Simulation summary

We ran derived from a calculation of effective masses (r²SCAN on HSE06+D3's structure, without spin-orbit coupling) on chalcopyrite-type zinc silicon diphosphide and found that its r2SCAN contrast between electron and hole directions is 4.6.